First-principles data

Task: estimate the HSE06 ΔSCF on r²SCAN geometries result for a Zn atom (with a share of the trapped electrons; neighbours O at 1.97, 2.26, 2.29 and 2.47 Å; nearest metal In at 2.60 Å; 1.82 Å from the defect) at an O vacancy (charge 0; the missing O was bonded to 2 In, 1 Ga and 1 Zn; nearest metals Zn at 1.8 Å, In at 1.9 Å, In at 2.7 Å, Ga at 3.3 Å and Ga at 3.5 Å) in a-InGaZnO$_{4}$ cooled at a rate of 270 × 10¹² K/s (remark: not checked against measurements; a learned potential made the glass; includes a lasting rearrangement of the glass).
Answer: Zn 2p core-level shift (CLS) from the mean Zn binding energy in the pristine film 0.20 eV